DFT results

At the HSE level, Ba3GeSeS4 (R3m) shows a calculated band-gap energy of 3.22 eV.
According to r²SCAN+D4, IClF2 (Pnma) has a calculated band-gap energy of 2.02 eV.